First-principles data

1. pristine W(100), one impact of a neutral 25 eV He atom, projectile launched perpendicular to the surface, aimed to miss top-layer tungsten by 1.27 Å and tungsten 1.5 Å deep by 1.01 Å, 0 K substrate, depths taken from the highest host atom, negative above it: r2SCAN molecular dynamics (remark: one trajectory, not a mean) Ek(projectile) at t = 12.4 fs 9.78 eV, Ek(projectile) at t = 13.7 fs 0.62 eV, Ek(projectile) at t = 19 fs 11.25 eV, Ek(projectile) at t = 23.5 fs 20.31 eV, Ek(projectile) at t = 27.6 fs 21.21 eV, Ek(projectile) at t = 31.7 fs 21.42 eV